First-principles data

Calculations on the reaction Zn(acac)* → Zn* + acac* on Ru(0001) (acac: acetylacetonate) with harmonic transition-state theory on RPBE//rev-vdW-DF2 (remark: the saddle has no imaginary mode on a rigid slab) yield a log10 of the forward rate constant in s⁻¹ at 200 °C of 12.0, a log10 of the forward rate constant in s⁻¹ at 300 °C of 12.1, a log10 of the forward rate constant in s⁻¹ at 400 °C of 12.2 and a log10 of the backward rate constant in site⁻¹ s⁻¹ at 300 °C and unit coverages of 8.7.
Calculations on the reaction Mo((CH3)3CN)2(N(CH3)2)2* → Mo(CH3C(CH2)(CH3)N)((CH3)3CN)(N(CH3)2)2* + H* on Mo(110) precovered with 11.4 Si per nm² (1.75 nm² cell) with harmonic transition-state theory on r²SCAN+rVV10//rev-vdW-DF2 (remark: the same calculation in rev-vdW-DF2 missed its lab check on clean surfaces' barriers; the surface itself rearranges; may be too fast, as any rise to the separated fragments isn't counted) yield a log10 of the forward rate constant in s⁻¹ at 200 °C of -0.9, a log10 of the forward rate constant in s⁻¹ at 300 °C of 1.5 and a log10 of the forward rate constant in s⁻¹ at 400 °C of 3.2.